r²SCAN run on Sr2BiScO6 (P21/c) finished: formation energy per atom = -2.7 eV per atom
r²SCAN run on lead titanium oxide Pb2TiO4 (P4_2/mbc, #135) finished: formation energy per atom = -2.2 eV per atom